Simulation summary

| compound | symmetry | system | functional | remark | result | expt. |
|---|---|---|---|---|---|---|
| Hf3Te2 | I4/mmm | +1.2% biaxial strain in the (001) plane | r2SCAN+D3(BJ) | - | density of states within about 0.2 eV of the Fermi level 0.439 states/eV per atom; energy relative to the unstrained cell 5.095 meV/atom; mean in-plane stress, positive in tension 2.565 GPa | - |
| NiRu₂CoLa₂ | C2/m | on the lattice of La2IrRu2Ni | optPBE-vdW | - | density of states within about 0.2 eV of the Fermi level 0.923 states/eV per atom; spin polarisation near the Fermi level -18.45 %; largest spin moment on one atom 0.976 μB | - |
| rocksalt yttrium(II) oxide | - | - | v2-sregTM | - | density of states within about 0.2 eV of the Fermi level 0.405 states/eV per atom; mean Fermi velocity 8.439 10⁵ m/s | - |
| PtCo₂Fe₅ | R3m | on the lattice of Fe5Co2Ni | r²SCAN | - | density of states within about 0.2 eV of the Fermi level 0.564 states/eV per atom; spin polarisation near the Fermi level -55.66 %; largest spin moment on one atom 2.999 μB | - |
| ZnAg₂Mg | P4/mmm | on the lattice of MgAg2Sn | rMGGAC | - | density of states within about 0.2 eV of the Fermi level 0.305 states/eV per atom | - |
| hexagonal zirconium(II) oxide | P6̄2m | - | WC | - | density of states within about 0.2 eV of the Fermi level 0.052 states/eV per atom | - |
| MnLaMg₂Ba | P4/mmm | - | GGA-PBEsol | - | density of states within about 0.2 eV of the Fermi level 1.050 states/eV per atom; spin polarisation near the Fermi level -27.34 %; largest spin moment on one atom 1.712 μB | - |
| UGeSe | I4/mmm | +0.5% uniaxial strain along [001] | DFT-LDA | - | density of states within about 0.2 eV of the Fermi level 1.825 states/eV per atom; spin polarisation near the Fermi level 69.74 %; largest spin moment on one atom 1.569 μB | unstrained UGeSe (UGeTe type, I4/mmm): ordered moment = 0.3 μB (for U) |
| CoTi₆S₂ | P6̄2m | - | vdW-DF-C09 | - | density of states within about 0.2 eV of the Fermi level 0.685 states/eV per atom | - |
| Pd₂B | Pnnm | -0.8% uniaxial strain along [010] | AM05 | - | density of states within about 0.2 eV of the Fermi level 0.279 states/eV per atom | - |
| RuTa₇ | I4/mmm | - | LDA (VWN) | - | density of states within about 0.2 eV of the Fermi level 0.857 states/eV per atom | - |
| MAX-phase niobium gallium carbide | - | +1.6% uniaxial strain along [11-20] | r²SCAN | - | density of states within about 0.2 eV of the Fermi level 0.430 states/eV per atom; energy relative to the unstrained cell 2.786 meV/atom; uniaxial stress, positive in tension 3.845 GPa | - |
| Sn₂GeN | P6₃/mmc | - | v2-sregTM | - | density of states within about 0.2 eV of the Fermi level 0.387 states/eV per atom | - |
| ZnSbAs | P3m1 | -4.5% biaxial strain in the (0001) plane | HSE | - | density of states within about 0.2 eV of the Fermi level 0.276 states/eV per atom; mean Fermi velocity 11.54 10⁵ m/s | - |
| Sn₂In₂Cu₅ | P3̄m1 | at 0.5 GPa | r²SCAN | doubtful: the average over energy may be far from the value at the Fermi level itself, and can even change the other way | density of states within about 0.2 eV of the Fermi level 0.286 states/eV per atom | - |
| IrNi5 | P-62m | -1.5% biaxial strain in the (0001) plane | HSE | - | density of states within about 0.2 eV of the Fermi level 0.319 states/eV per atom; spin polarisation near the Fermi level -32.90 %; largest spin moment on one atom 0.975 μB | - |
| GaAu₄Ca₂Ge₃ | P4̄m2 | +0.5% uniaxial strain along [001] | GGA-PBEsol | - | density of states within about 0.2 eV of the Fermi level 0.401 states/eV per atom; energy relative to the unstrained cell 0.129 meV/atom; uniaxial stress, positive in tension 0.433 GPa | - |
| C₂Si₃ | Imma | at 4.5 GPa | GGA-PBEsol | doubtful | density of states within about 0.2 eV of the Fermi level 0.270 states/eV per atom | - |
| NiIr₇ | Fm3̄m | +3% uniaxial strain along [110] | GGA-PBEsol | - | density of states within about 0.2 eV of the Fermi level 1.149 states/eV per atom; spin polarisation near the Fermi level 1.04 %; largest spin moment on one atom 0.857 μB; energy relative to the unstrained cell 19.30 meV/atom; uniaxial stress, positive in tension 14.29 GPa | - |
| Pd₃Ni₃Co₂ | P2/m | +2% uniaxial strain along [010] | r²SCAN | - | density of states within about 0.2 eV of the Fermi level 0.993 states/eV per atom; spin polarisation near the Fermi level -72.86 %; largest spin moment on one atom 2.052 μB | - |
| LaGa2 | P6/mmm | - | PBEsol+SOC | - | density of states within about 0.2 eV of the Fermi level 0.588 states/eV per atom; mean Fermi velocity 4.360 10⁵ m/s | - |
| SbAgSe₂ | R3̄m | - | rVV10 | - | density of states within about 0.2 eV of the Fermi level 0.104 states/eV per atom | - |
| rutile ruthenia | - | +1% biaxial strain in the (110) plane | SCAN | - | density of states within about 0.2 eV of the Fermi level 0.488 states/eV per atom | - |
| h-Al₂Ti | - | +1.5% biaxial strain in the (100) plane | HSE | - | density of states within about 0.2 eV of the Fermi level 0.302 states/eV per atom; energy relative to the unstrained cell 5.097 meV/atom; mean in-plane stress, positive in tension 3.441 GPa | - |